Simulation summary

According to r²SCAN + SOC, Ag2CaO4 [I41/a, No. 88] (remark: The undoped crystal's own electrons and holes change the coefficient by 10 μV/K or more up to 10¹⁸ per cm³ at 900 K, and the second set's often at heavier doping and lower temperature too. Those values hang on the gap, and on giving electrons and holes the same relaxation time. r2SCAN usually makes a gap too narrow. HSE06 gives these bands a gap of 2.48 eV) has an intrinsic σ/τ at 900 K of 0.0047 ×10¹⁸ per Ω m s. According to r²SCAN + SOC, In2Sr3O6 [I4/mmm, No. 139] has an intrinsic electrical conductivity in the a direction divided by the relaxation time at 900 K of 0.0011 ×10¹⁸ per Ω m s and a ratio of c-axis electrical conductivity to relaxation time at 900 K without doping of 0.00024 ×10¹⁸ per Ω m s. According to r²SCAN + SOC, InGaO2 [R-3m] (remark: The undoped crystal's own electrons and holes change the coefficient by 10 μV/K or more up to 10¹⁹ per cm³ at 300 K, up to 10²⁰ at 600 K and up to 10²⁰ at 900 K, and the second set's often at heavier doping and lower temperature too. Those values hang on the overlap, and on giving electrons and holes the same relaxation time. r2SCAN can close a real gap. HSE06 gives these bands a gap of 0.05 eV) has an intrinsic σ/τ at 300 K of 16 ×10¹⁸ per Ω m s, an intrinsic σ/τ at 600 K of 22 ×10¹⁸ per Ω m s and an intrinsic σ/τ at 900 K of 29 ×10¹⁸ per Ω m s. At the r²SCAN + SOC level, TcTa [Pm-3m, No. 221] (remark: The undoped crystal's own electrons and holes change the coefficient by 10 μV/K or more up to 10²¹ per cm³ at 300 K, up to 10²¹ at 600 K and up to 10²¹ at 900 K, and the second set's often at heavier doping and lower temperature too. Those values hang on the overlap, and on giving electrons and holes the same relaxation time. HSE06 gives these bands no gap) shows an intrinsic σ/τ at 300 K of 560 ×10¹⁸ per Ω m s, an intrinsic σ/τ at 600 K of 560 ×10¹⁸ per Ω m s and an intrinsic σ/τ at 900 K of 560 ×10¹⁸ per Ω m s. According to r²SCAN + SOC, ZnBaGe [P63/mmc, No. 194] (remark: The undoped crystal's own electrons and holes change the coefficient by 10 μV/K or more up to 10²¹ per cm³ at 300 K, up to 10²¹ at 600 K and up to 10²¹ at 900 K, and the second set's often at heavier doping and lower temperature too. Those values, of which some even have their sign reversed, hang on the overlap, and on giving electrons and holes the same relaxation time. r2SCAN can close a real gap. HSE06 gives these bands no gap) has an intrinsic electrical conductivity in the a direction divided by the relaxation time at 300 K of 91 ×10¹⁸ per Ω m s, an intrinsic electrical conductivity in the a direction divided by the relaxation time at 600 K of 92 ×10¹⁸ per Ω m s, an intrinsic electrical conductivity in the a direction divided by the relaxation time at 900 K of 95 ×10¹⁸ per Ω m s, a ratio of c-axis electrical conductivity to relaxation time at 300 K without doping of 26 ×10¹⁸ per Ω m s, a ratio of c-axis electrical conductivity to relaxation time at 600 K without doping of 26 ×10¹⁸ per Ω m s and a ratio of c-axis electrical conductivity to relaxation time at 900 K without doping of 27 ×10¹⁸ per Ω m s. According to HSE06 + SOC, Cd2HgTe2Se [Cmc21, No. 36] has an intrinsic σ/τ at 600 K of 0.0016 ×10¹⁸ per Ω m s and an intrinsic σ/τ at 900 K of 0.037 ×10¹⁸ per Ω m s. According to r²SCAN + SOC, SrMgSn [Pnma] (remark: The undoped crystal's own electrons and holes change the coefficient by 10 μV/K or more up to 10¹⁹ per cm³ at 300 K, up to 10²⁰ at 600 K and up to 10²⁰ at 900 K, and the second set's often at heavier doping and lower temperature too. Those values, of which some even have their sign reversed, hang on the overlap, and on giving electrons and holes the same relaxation time. r2SCAN can close a real gap. HSE06 gives these bands no gap) has a ratio of c-axis electrical conductivity to relaxation time at 300 K without doping of 1.5 ×10¹⁸ per Ω m s, a ratio of c-axis electrical conductivity to relaxation time at 600 K without doping of 4.6 ×10¹⁸ per Ω m s and a ratio of c-axis electrical conductivity to relaxation time at 900 K without doping of 8.9 ×10¹⁸ per Ω m s. At the HSE06 + SOC level, ZrAg2Sr2S5 [C2/m, No. 12] shows an intrinsic σ/τ at 600 K of 6.5e-05 ×10¹⁸ per Ω m s and an intrinsic σ/τ at 900 K of 0.0049 ×10¹⁸ per Ω m s. At the r²SCAN + SOC level, Cu2YLaO2Se2 [P4mm, No. 99] shows an intrinsic electrical conductivity in the a direction divided by the relaxation time at 900 K of 0.00023 ×10¹⁸ per Ω m s and a ratio of c-axis electrical conductivity to relaxation time at 900 K without doping of 8.4e-05 ×10¹⁸ per Ω m s. According to HSE06 + SOC, Cu2Sr2S3 [C2/m, No. 12] has an intrinsic σ/τ at 900 K of 9.3e-05 ×10¹⁸ per Ω m s. According to HSE06 + SOC, PdZrSi [Pnma, No. 62] has a ratio of c-axis electrical conductivity to relaxation time at 300 K without doping of 16 ×10¹⁸ per Ω m s, a ratio of c-axis electrical conductivity to relaxation time at 600 K without doping of 22 ×10¹⁸ per Ω m s and a ratio of c-axis electrical conductivity to relaxation time at 900 K without doping of 29 ×10¹⁸ per Ω m s. At the r²SCAN + SOC level, TiBa3S5 [I4/mcm, No. 140] shows an intrinsic electrical conductivity in the a direction divided by the relaxation time at 900 K of 0.00018 ×10¹⁸ per Ω m s and a ratio of c-axis electrical conductivity to relaxation time at 900 K without doping of 0.00035 ×10¹⁸ per Ω m s. At the r²SCAN + SOC level, Ga2ZnSe4 [P-42m, No. 111] shows an intrinsic σ/τ at 900 K of 0.00037 ×10¹⁸ per Ω m s. According to HSE06 + SOC, PbCa3H2 [Cmcm, No. 63] has an intrinsic σ/τ at 300 K of 0.0085 ×10¹⁸ per Ω m s, an intrinsic σ/τ at 600 K of 0.27 ×10¹⁸ per Ω m s and an intrinsic σ/τ at 900 K of 1.2 ×10¹⁸ per Ω m s. According to r²SCAN + SOC, GeRuS [Pmn21, No. 31] (remark: The undoped crystal's own electrons and holes change the coefficient by 10 μV/K or more up to 10¹⁸ per cm³ at 600 K and up to 10¹⁹ at 900 K, and the second set's often at heavier doping and lower temperature too. Those values, of which some even have their sign reversed, hang on the gap, and on giving electrons and holes the same relaxation time. r2SCAN usually makes a gap too narrow. HSE06 gives these bands a gap of 1.34 eV) has an intrinsic σ/τ at 600 K of 0.0078 ×10¹⁸ per Ω m s and an intrinsic σ/τ at 900 K of 0.15 ×10¹⁸ per Ω m s. At the r²SCAN + SOC level, Zn2GeSiP4 [I-4] shows an intrinsic electrical conductivity in the a direction divided by the relaxation time at 900 K of 0.0013 ×10¹⁸ per Ω m s and a ratio of c-axis electrical conductivity to relaxation time at 900 K without doping of 0.0018 ×10¹⁸ per Ω m s.